[scalar-relativistic r2SCAN] isolated neutral Cr–Pt diatomic system, lowest-lying electronic state obtained: energy of the next electron configuration found above the lowest (0.8 Å apart) = 0.95 eV, energy of the next electron configuration found above the lowest (0.9 Å apart) = 0.91 eV, energy of the next electron configuration found above the lowest (1 Å apart) = 0.79 eV, energy of the next electron configuration found above the lowest (1.1 Å apart) = 0.37 eV, energy of the next electron configuration found above the lowest (1.2 Å apart) = 0.09 eV, energy of the next electron configuration found above the lowest (1.3 Å apart) = 0.09 eV